{"formula": "wurtzite BeO", "sg": "P63mc", "case": "Re on Be's site", "xc": "hybrid DFT (HSE06)", "nearest-neighbour Re–O distance, charge state -3 [Å]": 1.98, "distance of the Re atom from the lattice site, charge -3 [Å]": 0.30, "nearest-neighbour Re–O distance, charge state -4 [Å]": 1.94, "distance of the Re atom from the lattice site, charge -4 [Å]": 0.46, "nearest-neighbour Re–O distance, charge state -5 [Å]": 1.99, "distance of the Re atom from the lattice site, charge -5 [Å]": 0.43}
{"formula": "cubic perovskite STO", "case": "Re_Sr defect", "xc": "DFT (r2SCAN)", "remark": "this charge state isn't settled", "nearest-neighbour Re–O distance, charge state +2 [Å]": 1.93, "distance of the Re atom from the lattice site, charge +2 [Å]": 0.98}
{"formula": "tetragonal PTO", "case": "Re_Ti defect", "xc": "DFT (r2SCAN)", "nearest-neighbour Re–O distance, charge state 0 [Å]": 1.94, "distance of the Re atom from the lattice site, charge 0 [Å]": 0.29}
{"formula": "ferroelectric LiNbO3", "sg": "R3c", "case": "Re on Nb's site", "xc": "DD-RSH-CAM", "nearest-neighbour Re–O distance, charge state -1 [Å]": 1.97, "distance of the Re atom from the lattice site, charge -1 [Å]": 0.15, "nearest-neighbour Re–O distance, charge state -3 [Å]": 1.98, "distance of the Re atom from the lattice site, charge -3 [Å]": 0.16, "nearest-neighbour Re–O distance, charge state -4 [Å]": 1.96, "distance of the Re atom from the lattice site, charge -4 [Å]": 0.14}